DFT results

compound	system	theory	remark	result
monoclinic ZrO2(010) between TiN(001) electrodes with 5.5 more O per nm²	interstitial Cl (2.3 Å into the monoclinic ZrO2(010) from the electrode's outer plane; nearest its centre are Cl at 0.0 Å, O at 2.4 Å and Ti at 2.5 Å) in a stack	PBEsol on r²SCAN geometries	atoms' shifts narrowly missed their lab check; one small model of the interface	initial-state Zr 3d binding-energy shift caused by the defect (one atom 3.3 Å from the defect's centre) -0.12 eV; initial-state O 1s binding-energy shift caused by the defect (one atom 3.4 Å from the defect's centre, the lower in value of 2 sorts there) -0.12 eV; initial-state O 1s binding-energy shift caused by the defect (one atom 3.4 Å from the defect's centre, the higher in value of 2 sorts there) -0.04 eV; initial-state O 1s binding-energy shift caused by the defect (one atom 3.5 Å from the defect's centre) 0.01 eV
a-ZrO2/a-Al2O3 stack	O vacancy (charge -2; 4.2 Å into the amorphous ZrO2 from the interface; nearest its centre are Zr at 2.0 Å, Zr at 2.1 Å and O at 2.2 Å) in a stack	PBEsol on HSE06 geometries	atoms' shifts narrowly missed their lab check; one small model of the interface	initial-state Zr 3d binding-energy shift caused by the defect (one atom 2.0 Å from the defect's centre) -1.04 eV; initial-state Zr 3d binding-energy shift caused by the defect (one atom 2.1 Å from the defect's centre) -0.38 eV; initial-state O 1s binding-energy shift caused by the defect (one atom 2.2 Å from the defect's centre) 0.02 eV; initial-state Zr 3d binding-energy shift caused by the defect (one atom 2.3 Å from the defect's centre) -0.64 eV; initial-state O 1s binding-energy shift caused by the defect (one atom 2.5 Å from the defect's centre) -0.15 eV; initial-state O 1s binding-energy shift caused by the defect (one atom 2.8 Å from the defect's centre) 0.01 eV